Computed values

- Heusler TiRu₂Si, (110) slab, t_film = 6.3 Å: HSE06 work function Φ 4.37 eV
- intermetallic Ag₄Cu in Pmmm, (110) slab, t_film = 9.1 Å: r2SCAN work function Φ 4.44 eV
- intermetallic Au₅Ag₆Cu in Immm, (001) slab, t_film = 6.0 Å: vdW-DF2 work function Φ 5.05 eV
- gold oxide (AuO) in P2₁/c, (110) slab, t_film = 7.8 Å: PBEsol work function Φ 6.29 eV
- calcium magnesium oxide (Ca₆Mg₂O) in Fm-3m, (111) slab, t_film = 17.5 Å: PBEsol work function Φ 3.40 eV
- ordered Hf₀.₈Zr₀.₂Co in P4/mmm, (110) slab, t_film = 4.4 Å: PBEsol work function Φ 3.81 eV
- potassium bismuth telluride (KBiTe₂) in R-3m, (10-10) slab, t_film = 7.8 Å: LDA work function Φ 4.38 eV
- intermetallic Au₂Ag₈Zn, film with its surfaces parallel to the (001) planes, ≈12-Å-thick layer with the outermost Ag substituted by Cd, indices in the ordered crystal's lattice basis: HSE06 work function Φ 3.98 eV